DFT results

1. TlTe2 (P-3m1): r²SCAN+rVV10 volume 31.2 Å³ per atom